crystal  space group  functional  electronic DOS in a window of about ±0.4 eV centered on the Fermi energy [states/eV per atom]
Hf1 Se1 Te1  P3m1, #156  BEEF-vdW  0.218